{"formula": "Rb3VS4", "sg": "Pnma", "xc": "r2SCAN+rVV10", "Rb 4p orbital occupancy per atom": 6.0, "DOS-weighted average of E − E_VBM over occupied Rb 4p states [eV]": -10.00, "V 3d orbital occupancy per atom": 3.7, "DOS-weighted average of E − E_VBM over occupied V 3d states [eV]": -2.06, "S 3p orbital occupancy per atom": 4.9, "DOS-weighted average of E − E_VBM over occupied S 3p states [eV]": -1.46}
{"formula": "nickel selenate", "sg": "Pmn21", "xc": "r2SCAN+U", "V_zz(Ni) [×10²¹ V/m²]": 1.82, "η_Q(Ni)": 0.16, "Ni quadrupolar coupling constant C_Q (absolute value) [MHz]": 7.13, "highest Ni NQR frequency [MHz]": 3.58, "V_zz(Se) [×10²¹ V/m²]": -5.59, "η_Q(Se)": 0.11}
{"formula": "As2TeZr", "sg": "Pm", "xc": "r2SCAN+rVV10", "density of states at the Fermi level with spin-orbit coupling [per eV per atom]": 0.008}
{"formula": "La4Sc", "sg": "R-3m", "xc": "r²SCAN", "La 5d contribution to N(E_F) in states per eV per La atom": 0.82, "La 4f contribution to N(E_F) in states per eV per La atom": 0.11, "Sc 3d contribution to N(E_F) in states per eV per Sc atom": 1.10}
{"formula": "La2O2P2PdRh", "sg": "P-4m2", "xc": "r²SCAN", "hyperbolic window width [eV]": 1.25, "mean imaginary part of the interband dielectric function from 800 to 2500 nm": 5.2}
{"formula": "Ag2GeHgS3Se", "sg": "Cm", "xc": "r²SCAN", "mean Ag Bader volume [Å³]": 22.3, "mean Hg Bader volume [Å³]": 25.6, "mean Ge Bader volume [Å³]": 14.0, "mean Se Bader volume [Å³]": 29.7, "mean S Bader volume [Å³]": 25.7}
{"formula": "Ba2GaPd2", "sg": "C2/c", "xc": "r²SCAN", "⟨q_Bader⟩(Ba) [e]": 1.14, "⟨q_Bader⟩(Pd) [e]": -0.99, "⟨q_Bader⟩(Ga) [e]": -0.29}
{"formula": "Lu2ReC2", "sg": "Pnma", "xc": "r²SCAN", "second-order elastic constant C44 [GPa]": 65.5, "second-order elastic constant C55 [GPa]": 107, "second-order elastic constant C66 [GPa]": 79.8}